Computed values

Compound, Space group, Case, expt., Theory, Remark, Static permittivity
Y2Sc3In2N7, R3m, -, -, PBEsol, doubtful, 51.0
In1 N4 Sc2 Y1, No. 139, -, -, PBEsol, doubtful: two programs disagree under PBEsol, 131.1
MgZnS2, P-4m2, -, -, PBEsol, -, 7.8
InGaAl4P6, P3m1, -2% biaxial strain in the (0001) plane, -, PBEsol, -, 11.2
Nb1 O4 Y1, No. 216, -, -, r²SCAN+D3(BJ)-ATM, -, 4.0
Ba1 I1 Lu1 O6, No. 149, -, -, PBEsol, -, 11.1
Ga2 Po1 S4, No. 87, ε_biax = +3.6% in the (001) plane, -, r²SCAN, -, 13.2
Al1 In1 Na2 S1 Se3, No. 1, -, -, PBEsol, -, 8.6
Cu1 O3 Ta1, No. 12, -, -, r²SCAN, -, 12.8
Li3 Na1 Se4 Sr2, No. 8, -, -, PBEsol, -, 9.9
Ga1 Li2 Mg2 O6 Tl1, No. 5, -, -, r²SCAN+D3(BJ), -, 19.0
Be1 Te2 Zn1, No. 8, -, -, r²SCAN, -, 9.4
Al1 Nb1 O4, No. 216, -, "Al1 Nb1 O4 (C2/m): static permittivity 12 (ceramic, at microwave frequency)", PBEsol, -, 3.8
Cu3 S2 Ta1 Te2, No. 35, "+3% uniaxial deformation along [010], cell otherwise fixed", -, PBEsol, -, 8.3
Br1 F2 Rb1, No. 194, -, -, r²SCAN, -, 5.1
Cs1 Na2 Sb1 Se4, No. 121, -, -, r²SCAN, -, 7.2
Al2 Se3, No. 109, -, -, PBEsol, -, 7.7
O3 Si1 Sr1, No. 221, P = 5 GPa, O3 Si1 Sr1 (C2/c) at ambient pressure: static permittivity 7 (approximate value), PBEsol, -, 17.6
NaKH2, R3m, -, -, r²SCAN, -, 10.6
Br3 Cd1 Cl3 Rb1 Sb1, No. 1, uniaxial [100] strain of -1.6%, -, r²SCAN, -, 12.0
Cl1 Sb1 Sr4 Te2, No. 139, ε_biax = -2.4% in the (100) plane, -, PBEsol, doubtful, 18.7
pyrite-type SiN2, -, uniaxial [111] strain of -1%, -, PBEsol, -, 10.9
Cd1 S1 Te3 Zn3, No. 38, -, -, r²SCAN, doubtful, 10.4
Ca2 F6 Mg1, No. 162, uniaxial [0001] strain of +1.5%, -, PBEsol, -, 7.0